DFT results

[r²SCAN] A15 Nb3Au(110) surface, top layer Au, then Nb: work function = 4.7 eV
[r²SCAN] La6FeCoIn2(101) surface [I4mm, #107], top layer Co, then La3In and Fe: work function = 3.4 eV